Crystal; Space group; Functional; Mixing energy relative to WTi2O6 and WHf2O6 in the C2 structure [meV/atom]
WHfTiO6; P1; PBEsol+SOC; 7.322